Computed values

Formula & Symmetry & System & Method & Remark & Result \\
\hline
Ba5Co5O14 & P-3m1 & - & HSE06 & doubtful & theoretical largest spacing between adjacent energy levels near the Fermi level 2.108 eV \\
YbCuAl2 & C2/m & - & HSE06 & - & electronic DOS in a window of about ±0.4 eV centered on the Fermi energy 0.351 states/eV per atom \\
O3-NaTiS2 & R-3m & (11-20) surface, 13.9 Å film & HISS & - & electronic DOS in a window of about ±0.2 eV centered on the Fermi energy 0.268 states/eV per atom \\
Zn4O3S & I-42m & (100) surface, 7.2 Å film & BLYP & - & ionisation energy 4.0 eV \\